We ran rev-vdW-DF2 on a subsurface O interstitial at the Ir(211) stepped surface (weakest-bound of 7 O_ads per cell (9.6 nm⁻²) taken to its lowest-energy O_sub site ≤ 2.15 Å deep, the rest remaining O_ads) (remark: metastable, as a structure with another adatom moved lies lower) and found that its height of O relative to the top atomic plane of the clean surface is -0.49 Å, its shortest O–Ir distance is 2.00 Å, its d_O–O (O atom to closest O) is 2.34 Å, its distance d_O–O to the nearest neighbouring O of the overlayer is 2.34 Å and its AIM atomic charge q_O is -0.87 e.